First-principles data

Fe₃Ni (R3̄m) was studied in DFT-LDA, where its near-Fermi-level density of states (DOS, window half-width ≈ 0.2 eV) equals 1.100 states/eV per atom, its average v_F equals 2.832 10⁵ m/s, its spin polarization near E_F equals -37.80 % and its largest atomic spin magnetic moment equals 2.408 μB.
Within WC, BiInS₂ (R3̄m) (+0.8% biaxial strain in the (0001) plane) is found to have a near-Fermi-level density of states (DOS, window half-width ≈ 0.2 eV) of 0.145 states/eV per atom, an E_strained − E_unstrained of 1.168 meV atom⁻¹ and a mean biaxial stress (tension positive) of 0.890 GPa.
Within HSE, Ag₂Cs₂NiPdSe₄ (Pmm2) is found to have an electron effective mass of 0.31 m0.
Pt₂S₅SeTi (P3m1) (+2% biaxial strain in the (0001) plane) was studied in r2SCAN+D3(BJ), where its out-of-plane strain ε_⊥ for the (0001) orientation equals -2.699 %.